Computed values

Task: estimate the PBEsol+DMFT result for CrRu₂MoN₄ (P-3m1, no. 164).
Answer: computed band gap 0.0 eV

Task: estimate the B1WC result for Pb2Hg3ZnS6 (P3m1).
Answer: computed band gap 1.5 eV

Q: What does HSE06 hybrid DFT give for BaMgAu (P4/nmm, no. 129)?
A: The computed band gap is 0.0 eV.

In experiments on unstrained VC0.5 (alloy, orthorhombic, Pbcn), the band gap is 0 eV (a metal, no gap).
Task: estimate the HISS result for CV₂ (P-3m1, no. 164) (under uniaxial strain of -1.2% in the [0001] direction).
Answer: computed band gap 0.0 eV